gas-phase dissociative ionization e⁻ + BMe2(OSiMe3) → BMe2⁺ + OSiMe3 + 2 e⁻ by CCSD(T)//ωB97X-D3(BJ) (remark: not checked against measurements) → thermodynamic threshold energy at 0 K 12.57 eV
gas-phase dissociative ionization e⁻ + Te(NHMe)(NEtMe) → Te(NHMe)⁺ + NEtMe + 2 e⁻ by CCSD(T)//ωB97X-D3(BJ) (remark: not checked against measurements; a ground state's spin is unsure) → thermodynamic threshold energy at 0 K 9.55 eV
gas-phase electron–NbBr5 collision process yielding the NbBr4⁺ fragment ion, a neutral Br atom and 2 free electrons by CCSD(T)//ωB97X-D3(BJ) (remark: not checked against measurements) → thermodynamic threshold energy at 0 K 9.57 eV
gas-phase dissociative electron attachment e⁻ + Mo(CO)5(NMe3) → Mo(CO)4(NMe3)⁻ + CO by r²SCAN-D4//ωB97X-D3(BJ) (remark: not checked against measurements) → thermodynamic threshold energy at 0 K 0.33 eV
gas-phase dissociative electron attachment e⁻ + Mg(NH2)(NEt2) → Mg(NEt2)⁻ + NH2 by CCSD(T)//ωB97X-D3(BJ) (remark: not checked against measurements) → thermodynamic threshold energy at 0 K 2.56 eV
gas-phase dissociative ionization e⁻ + Nb(vinyl)F4 → NbF4⁺ + C2H3 + 2 e⁻ by CCSD(T)//ωB97X-D3(BJ) (remark: not checked against measurements) → thermodynamic threshold energy at 0 K 10.97 eV
the gas-phase dissociative electron attachment e⁻ + VCpF → VF + Cp⁻ by CCSD(T)//ωB97X-D3(BJ) (remark: not checked against measurements) → thermodynamic threshold energy at 0 K 3.05 eV
the gas-phase dissociative electron attachment e⁻ + NbCl4(NEtMe) → NbCl3(NEtMe) + Cl⁻ by PBE0-D3(BJ)//ωB97X-D3(BJ) (remark: not checked against measurements) → thermodynamic threshold energy at 0 K -0.49 eV
gas-phase ion-pair formation e⁻ + AsMe2(OtBu) → AsMe(OtBu)⁺ + CH3⁻ + e⁻ by CCSD(T)//ωB97X-D3(BJ) (remark: not checked against measurements) → thermodynamic threshold energy at 0 K 9.64 eV
gas-phase dissociative ionization e⁻ + SbCl3(OMe2) → SbCl2(OMe2)⁺ + Cl + 2 e⁻ by CCSD(T)//ωB97X-D3(BJ) (remark: not checked against measurements) → thermodynamic threshold energy at 0 K 10.05 eV
gas-phase dissociative ionization e⁻ + LaH(OEt)2 → LaH(OEt)⁺ + OEt + 2 e⁻ by PBE0-D3(BJ)//ωB97X-D3(BJ) (remark: not checked against measurements; a structure keeps a stray imaginary mode) → thermodynamic threshold energy at 0 K 9.65 eV
gas-phase dissociative ionization e⁻ + Zr(SiMe3)(OMe)3 → Zr(OMe)3⁺ + SiMe3 + 2 e⁻ by ωB97M-V//ωB97X-D3(BJ) (remark: not checked against measurements) → thermodynamic threshold energy at 0 K 8.45 eV